Calculated properties

crystal  system  functional  remark  E<sub>vac</sub>(with adsorbate) − E<sub>vac</sub>(without adsorbate) [eV]
bare rutile TiO2(110)  reacted HCOOH (split into CHO2 (on Ti) and H (on O)), coverage 0.87 per nm²  r²SCAN on r²SCAN+rVV10 geometries  other products may be lower  -0.62
Si0.5Ge0.5(100), with OH on each dimer's Si and H on its Ge, on alternate sides of the row  adsorbed atomic O, coverage 0.82 per nm²  r²SCAN on r²SCAN+rVV10 geometries  one random arrangement of the alloy; a bond of the surface opens  -0.08
OH-terminated α-Al<sub>2</sub>O<sub>3</sub>(0001) with terminal and bridging OH densities of 5.1 and 5.1 nm⁻², respectively  reacted SiMe3Cl (split into C3H9Si (on O) and Cl (on Al)), surface concentration Γ = 0.73 nm⁻²  r²SCAN on r²SCAN+rVV10 geometries  other products may be lower  -0.95
(101) surface of α-cristobalite SiO<sub>2</sub> with a single-silanol density of 4.9 nm⁻²  adsorbed product of the step O-Sb(NMe2)2* + H → O-Sb(NMe2)* + HNMe2 (earlier: Sb(NMe2)3 binds at O-H and loses NMe2 as HNMe2), surface concentration Γ = 0.61 nm⁻²  r²SCAN on r²SCAN+rVV10 geometries  the product may have lower forms  -0.28
hydroxylated (0001) surface of hexagonal La<sub>2</sub>O<sub>3</sub> with 10.0 OH groups per nm²  intact adsorbed MoO2Cl2, surface concentration Γ = 0.83 nm⁻²  r²SCAN on r²SCAN+rVV10 geometries  one of several forms of this termination; the surface is metastable, as it has a lower form; partly dissociated, with a bond stretched by over 18%; a bond of the surface opens  1.65
bare a-HfO<sub>2</sub> surface  reacted H2S (split into SH (on Hf) and H (on O)), surface concentration Γ = 0.84 nm⁻²  r²SCAN on r²SCAN+rVV10 geometries  one small patch, and a learned potential made the glass; other products may be lower  0.13
surface-hydroxylated bixbyite-structured In<sub>2</sub>O<sub>3</sub>(111) bearing 3.4 bridge-bonded OH per nm²  adsorbed product of the step OH* + H2O2 → OOH* + H2O, surface concentration Γ = 0.56 nm⁻²  r²SCAN on r²SCAN+rVV10 geometries  the product may have lower forms  0.00
clean MgO(100)  intact adsorbed ClF3, surface concentration Γ = 0.71 nm⁻²  r²SCAN on r²SCAN+rVV10 geometries  at best metastable, as a reacted form is lower  0.99
AlN(0001) with 3/4 ML of F (1 ML = one per top-layer Al atom)  intact adsorbed SiMe3(NMe2), surface concentration Γ = 1.00 nm⁻²  r²SCAN on r²SCAN+rVV10 geometries  the slab has an unscreened polarization field; a bond of the surface opens  -0.40
clean β-Si<sub>3</sub>N<sub>4</sub>(0001) surface  reacted NF3 (split into N (on N) and 3 × F (on Si)), surface concentration Γ = 0.67 nm⁻²  r²SCAN on r²SCAN+rVV10 geometries  the surface is metastable, as it has a lower form; other products may be lower  0.33
hydroxylated wurtzite ZnO(0001), with 5.6 bridging OH per nm²  adsorbed product of the step O-H* + Sn(tBu)(NMe2)3 → O-Sn(tBu)(NMe2)2* + HNMe2, coverage 0.92 per nm²  r²SCAN on r²SCAN+rVV10 geometries  the slab has an unscreened polarization field; the product may have lower forms  0.88
F/Si(100)-(2×1) (1 ML, one F per dimer atom)  intact adsorbed AlEt3, surface concentration Γ = 0.85 nm⁻²  r²SCAN on r²SCAN+rVV10 geometries  at best metastable, as a reacted form is lower  -0.06